Calculated properties

Pt₄V₃Hf (space group I4mm) by r2SCAN -> volume per atom 15.4 Å^3/atom
Nb2Al (space group I4/mmm) by r2SCAN -> volume per atom 17.4 Å^3/atom
CuV₃ (space group Cmmm), under 20 GPa pressure by MS-B86bl -> volume per atom 11.7 Å^3/atom
ZnLuMg (space group P6̄2m) by vdW-DF-cx -> volume per atom 20.7 Å^3/atom